Simulation summary

Calculations on Ag1 Cr1 O6 Te1 (Cc) (for T = 600 K) with DFT (r2SCAN) yield a size of cubic forces relative to harmonic forces in per cent for classical thermal motion of 21, a 4ph percentage of the scattering rate of heat-carrying modes of 13 and a 100 × κ_C/(κ_P + κ_C) of 15.

With r²SCAN+rVV10, we obtain for Cs2 O2 Pb1 (P-1) (for T = 300 K) a size of cubic forces relative to harmonic forces in per cent for classical thermal motion of 25, a 4ph percentage of the scattering rate of heat-carrying modes of 13 and a 100 × κ_C/(κ_P + κ_C) of 24.